{"formula": "tetragonal ZrHfO4", "sg": "P-4m2", "xc": "HSE06", "computed smallest direct band-gap energy Eg,dir [eV]": 6.04}
{"formula": "monoclinic V2Sc2O7 (01-1) surface", "sg": "C2/m", "xc": "r2SCAN+U+rVV10", "surface energy σ [J/m²]": 1.22}
{"formula": "Ga8SbAs7", "sg": "F-43m", "case": "interstitial O", "xc": "r2SCAN, against HSE06's band edges", "acceptor ionization energy [eV]": 0.80, "deepest defect level measured from the nearest band edge [eV]": 0.11}
{"formula": "orthorhombic SnPdRh", "sg": "Pnma", "xc": "r2SCAN", "heat of formation [eV/atom]": -0.46}
{"formula": "orthorhombic AlPt4Fe3 (112) surface", "sg": "Pmmm", "xc": "r2SCAN", "surface energy σ [J/m²]": 1.64}
{"formula": "hexagonal CuV2C", "sg": "P63/mmc", "xc": "r2SCAN", "G [GPa]": 61, "Young's modulus E [GPa]": 166}
{"formula": "tetragonal ZnCo4 (121) surface", "sg": "I4/m", "xc": "r2SCAN", "remark": "on (121), next to Co", "r²SCAN barrier height ΔE‡ for dissociating adsorbed H2O [eV]": 0.80, "energy barrier for dissociating gaseous H2O on the surface (r²SCAN) [eV]": 0.37, "r2SCAN dissociative adsorption energy of H2O (adjacent fragments) [eV]": -1.18, "ETS for H2O dissociation in r2SCAN [eV]": 0.366}
{"formula": "Nd2Cu3Ga5", "sg": "P-4m2", "xc": "r2SCAN", "volume [Å³/atom]": 18.0}
{"formula": "tetragonal AuPd6Fe (001) surface", "sg": "P4/mmm", "xc": "r2SCAN", "surface energy σ [J/m²]": 1.49}
{"formula": "tetragonal Pt4Co", "sg": "I4/mmm", "xc": "r2SCAN", "heat of formation [eV/atom]": -0.08}
{"formula": "triclinic Al7InLa7AsO24", "sg": "P1", "xc": "r2SCANh", "ρ_calc [g/cc]": 6.36, "energy relative to competing phases [meV atom⁻¹]": 83}
{"formula": "rhombohedral Ba3SeO6 (11-20) surface", "sg": "R-3", "xc": "r2SCAN+rVV10", "ionization potential (IP) [eV]": 5.31}
{"formula": "tetragonal AlHf4Si", "sg": "P4/mcc", "xc": "r2SCAN", "volume [Å³/atom]": 19.4}
{"formula": "orthorhombic AlRh5Ti2", "sg": "Pbam", "xc": "r2SCAN", "ρ_calc [g/cc]": 9.49, "energy relative to competing phases [meV atom⁻¹]": -29, "cohesion energy [eV/atom]": 5.93, "density of states at the Fermi level [per eV per atom]": 0.54}
{"formula": "rhombohedral Mg3TeO6", "sg": "R-3", "case": "neutral oxygen vacancy (V_O)", "xc": "r2SCAN+rVV10", "vacancy-induced Δμ_tot [μB]": 0.00}
{"formula": "TiAsTe", "sg": "Immm", "xc": "PBEsol", "heat of formation [eV/atom]": -0.76}